formula	symmetry	case	observed	theory	remark	vacuum work function [eV]
(110) iridium surface	Fm-3m	unreconstructed surface	Ir (fcc, Fm-3m): work function 5.42 eV (single crystal, (110) face, field emission retarding potential)	RPBE on rescaled PBEsol geometries	not checked against measurements	4.8